formula	symmetry	system	theory	remark	result
NbAg2Cu	P4/mmm, No. 123	-	DFT-LDA	doubtful: it includes the strain energy of another functional's geometry	formation energy 0.6 eV/atom
SnGeSi8	R3m, No. 160	-	HSE12	-	theoretical smallest direct gap 1.230 eV
V2Sn	I4/mmm, No. 139	(100) biaxial strain, ε = +2%	HSE06 hybrid DFT	-	theoretical band gap 0.0 eV
KCuSe	P-6m2	-	r2SCAN meta-GGA	-	formation energy -0.8 eV/atom
Mg6NiPtPd4	I4/mmm, No. 139	-	HSE06 hybrid DFT	-	density of states within about 0.4 eV of the Fermi level 0.241 states/eV per atom; energy of mixing from Mg3PtPd2 and Mg3NiPd2 in the P4/mmm structure -8.770 meV/atom
Sc2TiNbO7	Cm	-	r2SCAN meta-GGA	-	lowest optical phonon at the zone centre (negative if imaginary) 101.2 cm⁻¹
Rb3BiSe4	I-43m, No. 217	-	r2SCAN meta-GGA	-	hole mass (harmonic mean over directions) 1.704 m_e
SiGe3	R3m, No. 160	-	r2SCAN50	-	theoretical smallest direct gap 3.273 eV